First-principles data

At the r²SCAN molecular dynamics level, the recoil ejection of Si from the surface of Si(111), with one F on each top Si atom (kick along the outward normal to the Si atom, which has 4 Si-Si bonds to the surface and lies 2.36 Å below the highest atom, 1.15 nm² cell at 0 K, one trajectory after a recoil of 13.01 eV) shows a surface-normal KE of Si (t = 54.51 fs) of 2.47 eV, a surface-normal KE of Si (t = 66.34 fs) of 1.63 eV, a surface-normal KE of Si (t = 84.5 fs) of 0.81 eV and a surface-normal KE of Si (t = 110.65 fs) of 0.30 eV.